First-principles data

formula, space group, functional, result
CH10Cl3MnNO2, P21/c, r²SCAN+U+rVV10, number of 2p electrons per nitrogen atom in filled states 3.7; barycentre of the filled part of the N 2p band referenced to the valence band edge Ev -7.77 eV; number of 1s electrons per hydrogen atom in filled states 0.5; barycentre of the filled part of the H 1s band referenced to the valence band edge Ev -6.50 eV; number of 3d electrons per manganese atom in filled states 5.2; barycentre of the filled part of the Mn 3d band referenced to the valence band edge Ev -2.20 eV
ZrTi2Mn, Immm, r2SCAN meta-GGA, number of 4d electrons per zirconium atom in filled states 3.2; band center ε_4d − EF of occupied Zr states -1.82 eV; number of 3d electrons per titanium atom in filled states 2.9; band center ε_3d − EF of occupied Ti states -1.44 eV; number of 3d electrons per manganese atom in filled states 6.0; band center ε_3d − EF of occupied Mn states -1.39 eV
TiAl3-type Pd3Tl, I4/mmm, r2SCAN meta-GGA, number of 4d electrons per palladium atom in filled states 9.4; band center ε_4d − EF of occupied Pd states -2.43 eV; number of 6s electrons per thallium atom in filled states 1.3; band center ε_6s − EF of occupied Tl states -7.22 eV; number of 6p electrons per thallium atom in filled states 1.9; band center ε_6p − EF of occupied Tl states -3.45 eV
Pr2B5, C2/c, r2SCAN meta-GGA, number of 5d electrons per praseodymium atom in filled states 2.0; band center ε_5d − EF of occupied Pr states -2.80 eV; number of 2p electrons per boron atom in filled states 2.4; band center ε_2p − EF of occupied B states -4.45 eV
MnCo2, Cmcm, r2SCAN meta-GGA, number of 3d electrons per manganese atom in filled states 5.8; band center ε_3d − EF of occupied Mn states -2.15 eV; number of 3d electrons per cobalt atom in filled states 7.7; band center ε_3d − EF of occupied Co states -2.72 eV
SrCd2, Imma, r2SCAN meta-GGA, number of 4d electrons per cadmium atom in filled states 10; band center ε_4d − EF of occupied Cd states -9.00 eV
Hf2Cu2Al3, Cmcm, r2SCAN meta-GGA, number of 5d electrons per hafnium atom in filled states 3.3; band center ε_5d − EF of occupied Hf states -2.11 eV; number of 3d electrons per copper atom in filled states 9.7; band center ε_3d − EF of occupied Cu states -3.47 eV; number of 3p electrons per aluminum atom in filled states 2.3; band center ε_3p − EF of occupied Al states -3.15 eV
MgVCu4Al2, P4/mmm, r2SCAN meta-GGA, number of 3d electrons per vanadium atom in filled states 4.0; band center ε_3d − EF of occupied V states -1.96 eV; number of 3d electrons per copper atom in filled states 9.7; band center ε_3d − EF of occupied Cu states -3.86 eV; number of 3p electrons per aluminum atom in filled states 3.1; band center ε_3p − EF of occupied Al states -3.65 eV
CaPb2US6, P2_1/c, r²SCAN+rVV10, number of 3p electrons per sulfur atom in filled states 4.6; barycentre of the filled part of the S 3p band referenced to the valence band edge Ev -1.79 eV
NaAgPuSe3, Cmcm, r²SCAN+rVV10, number of 4d electrons per silver atom in filled states 9.7; barycentre of the filled part of the Ag 4d band referenced to the valence band edge Ev -4.15 eV; number of 6d electrons per plutonium atom in filled states 2.5; number of 5f electrons per plutonium atom in filled states 5.1; barycentre of the filled part of the Pu 5f band referenced to the valence band edge Ev -1.44 eV; number of 4p electrons per selenium atom in filled states 4.6
Nb2Cr4Ge3C3, C2/c, r2SCAN meta-GGA, number of 4p electrons per germanium atom in filled states 2.8; band center ε_4p − EF of occupied Ge states -3.89 eV; number of 2p electrons per carbon atom in filled states 3.2; band center ε_2p − EF of occupied C states -4.77 eV
Mg2SnSiP4, I-4, r2SCAN meta-GGA, number of 5s electrons per tin atom in filled states 1.2; barycentre of the filled part of the Sn 5s band referenced to the valence band edge Ev -7.83 eV; number of 5p electrons per tin atom in filled states 2.2; number of 3p electrons per silicon atom in filled states 2.4; number of 3p electrons per phosphorus atom in filled states 4.2; barycentre of the filled part of the P 3p band referenced to the valence band edge Ev -2.08 eV